Task: estimate the WC result for In2AlAs3 in Cm.
Answer: DOS within ~0.2 eV of EF 0.390 states/eV per atom

Task: estimate the optB88-vdW result for BP in P63/mmc (at p = 2 GPa).
Answer: DOS within ~0.2 eV of EF 0.282 states/eV per atom and average Fermi velocity 10.51 10⁵ m/s

Q: What does DFT-HSE06 give for In2GaAsBi2 in I-4m2?
A: The DOS within ~0.2 eV of EF is 0.025 states/eV per atom.

Task: estimate the DFT-r2SCAN result for Sc2Fe3Ir in R-3m.
Answer: DOS within ~0.2 eV of EF 0.385 states/eV per atom, spin polarization near EF -19.56 % and highest spin moment of any atom 2.752 Bohr magnetons

Task: estimate the MGGAC result for LiZrIn6 in P4/mmm.
Answer: DOS within ~0.2 eV of EF 0.325 states/eV per atom

Q: What does DFT (LDA) give for NbTiSi4 in C2/m?
A: The DOS within ~0.2 eV of EF is 0.499 states/eV per atom.

Task: estimate the optB88-vdW result for MgNb2Rh3 in P4/mmm.
Answer: DOS within ~0.2 eV of EF 0.888 states/eV per atom

Q: What does r2SCAN+rVV10 give for YMnF6 in Fm-3m?
A: The DOS within ~0.2 eV of EF is 0.506 states/eV per atom, the spin polarization near EF is 100 % and the highest spin moment of any atom is 3.530 Bohr magnetons.

Task: estimate the DFT-PBEsol result for Zr2O in Pnnm.
Answer: DOS within ~0.2 eV of EF 0.472 states/eV per atom, orientationally averaged unscreened plasma frequency 3.197 eV and product of resistivity and electron mean free path, averaged over directions 18.68 10⁻¹⁶ Ω m²

Task: estimate the AM05 result for Ca2MgPd2 in Immm ((001)-plane biaxial strain: +2.4%, cell clamped out of plane).
Answer: DOS within ~0.2 eV of EF 0.428 states/eV per atom

Task: estimate the DFT-PBEsol result for LaRuC2 in Amm2 (on the lattice of LaCoC2).
Answer: DOS within ~0.2 eV of EF 0.431 states/eV per atom, average Fermi velocity 3.997 10⁵ m/s, orientationally averaged unscreened plasma frequency 4.059 eV and product of resistivity and electron mean free path, averaged over directions 14.07 10⁻¹⁶ Ω m²

Task: estimate the DFT-PBEsol result for PdNiCu4 in P4/mmm.
Answer: DOS within ~0.2 eV of EF 0.482 states/eV per atom, GH 53.65 GPa, Hill Young's modulus EH 146.7 GPa, single-crystal elastic constant C11 255.1 GPa, single-crystal elastic constant C12 124.3 GPa and single-crystal elastic constant C13 176.2 GPa

Q: What does WC give for LiPd2In in Fm-3m?
A: The DOS within ~0.2 eV of EF is 0.429 states/eV per atom and the average Fermi velocity is 7.302 10⁵ m/s.

Task: estimate the SCAN+rVV10 result for Ca2Ag3La in P4/mmm.
Answer: DOS within ~0.2 eV of EF 0.765 states/eV per atom

Task: estimate the optPBE-vdW result for NbVAu2 in P4/mmm (-0.75% biaxial strain in the (110) plane).
Answer: DOS within ~0.2 eV of EF 1.181 states/eV per atom and average Fermi velocity 3.230 10⁵ m/s

Task: estimate the DFT (LDA) result for Nb2V3Al in R-3m (+1.2% biaxial strain in the (11-20) plane).
Answer: DOS within ~0.2 eV of EF 1.055 states/eV per atom

Task: estimate the vdW-DF2 result for BaLaZn3In in P3m1.
Answer: DOS within ~0.2 eV of EF 0.944 states/eV per atom

Q: What does DFT-r2SCAN give for Ni7Cu in Fm-3m (on the lattice of Pd7Cu) (remark: doubtful)?
A: The DOS within ~0.2 eV of EF is 1.468 states/eV per atom.

Q: What does DFT (LDA) give for hcp Cd?
A: The DOS within ~0.2 eV of EF is 0.227 states/eV per atom, the average Fermi velocity is 14.02 10⁵ m/s, the orientationally averaged unscreened plasma frequency is 7.948 eV, the intraband plasma frequency ωp (E ∥ ab) is 7.872 eV, the intraband plasma energy for polarisation parallel to the c axis is 8.098 eV and the product of resistivity and electron mean free path, averaged over directions is 11.91 10⁻¹⁶ Ω m².

Q: What does DFT-PBEsol give for CaRhGeSi2 in I4mm?
A: The DOS within ~0.2 eV of EF is 0.370 states/eV per atom, the orientationally averaged unscreened plasma frequency is 4.295 eV, the intraband plasma frequency ωp (E ∥ ab) is 4.209 eV, the intraband plasma energy for polarisation parallel to the c axis is 4.462 eV, the product of resistivity and electron mean free path, averaged over directions is 16.20 10⁻¹⁶ Ω m² and the in-plane ρλ product is 16.54 10⁻¹⁶ Ω m².

Q: What does DFT-HSE06 give for La2TeS in P63/mmc?
A: The DOS within ~0.2 eV of EF is 0.251 states/eV per atom, the GH is 37.32 GPa, the Hill Young's modulus EH is 95.12 GPa, the single-crystal elastic constant C11 is 102.9 GPa, the single-crystal elastic constant C12 is 46.26 GPa and the single-crystal elastic constant C13 is 55.14 GPa.

Task: estimate the HISS result for Ni3PdC in Pm-3m.
Answer: DOS within ~0.2 eV of EF 0.373 states/eV per atom

Task: estimate the DFT (LDA) result for half-Heusler ErPtBi.
Answer: DOS within ~0.2 eV of EF 4.455 states/eV per atom, average Fermi velocity 0.414 10⁵ m/s, spin polarization near EF -94.86 % and highest spin moment of any atom 2.689 Bohr magnetons

Task: estimate the r2SCAN+rVV10 result for VFeRhPt in Pmmm (remark: doubtful).
Answer: DOS within ~0.2 eV of EF 0.500 states/eV per atom, average Fermi velocity 3.952 10⁵ m/s, spin polarization near EF -75.43 % and highest spin moment of any atom 3.144 Bohr magnetons

Q: What does DFT-r2SCAN give for Sr2TiRuO6 in I4/m (at p = 10 GPa)?
A: The DOS within ~0.2 eV of EF is 0.201 states/eV per atom, the spin polarization near EF is -100 % and the highest spin moment of any atom is 1.227 Bohr magnetons.

Q: What does DFT-r2SCAN give for ScRhAu2 in P4/mmm?
A: The DOS within ~0.2 eV of EF is 0.162 states/eV per atom, the orientationally averaged unscreened plasma frequency is 3.018 eV, the intraband plasma frequency ωp (E ∥ ab) is 3.195 eV, the intraband plasma energy for polarisation parallel to the c axis is 2.629 eV, the product of resistivity and electron mean free path, averaged over directions is 34.42 10⁻¹⁶ Ω m² and the in-plane ρλ product is 29.27 10⁻¹⁶ Ω m².

Q: What does r2SCAN+rVV10 give for Ba2CoGa in R3m (+1% uniaxial strain along [11-20])?
A: The DOS within ~0.2 eV of EF is 1.182 states/eV per atom, the energy relative to the unstrained structure is 0.079 meV atom⁻¹ and the σ (uniaxial, tension positive) is 0.099 GPa.

Q: What does DFT-HSE06 give for Hf2V3Pt in R-3m (under uniaxial strain of -1.5% in the [0001] direction)?
A: The DOS within ~0.2 eV of EF is 0.654 states/eV per atom, the energy relative to the unstrained structure is 3.055 meV atom⁻¹ and the σ (uniaxial, tension positive) is -3.830 GPa.

Q: What does DFT-HSE06 give for MgLu3O in Pm-3m ((111)-plane biaxial strain: +3%, cell clamped out of plane)?
A: The DOS within ~0.2 eV of EF is 0.506 states/eV per atom, the energy relative to the unstrained structure is 19.85 meV atom⁻¹ and the direction-averaged in-plane stress σip (positive for tension) is 4.730 GPa.

Q: What does DFT-r2SCAN give for Pt2Ni2CuRu3 in Fmmm ((001)-plane biaxial strain: +2%, cell clamped out of plane)?
A: The DOS within ~0.2 eV of EF is 1.573 states/eV per atom, the energy relative to the unstrained structure is 18.10 meV atom⁻¹ and the direction-averaged in-plane stress σip (positive for tension) is 10.32 GPa.

Task: estimate the LAK result for Hf3GeSn2 in P3m1 (at the lattice parameters of Pb3GeSn2) (remark: doubtful: a control may not isolate what it is meant to, or may not be quite as described).
Answer: DOS within ~0.2 eV of EF 0.839 states/eV per atom

Q: What does r2SCAN+SOC give for BaCu2As2 in P4/nmm (+1.2% shear deformation between [001] and [100])?
A: The DOS within ~0.2 eV of EF is 0.390 states/eV per atom, the energy relative to the unstrained structure is 0.543 meV atom⁻¹ and the τ_shear is 0.719 GPa.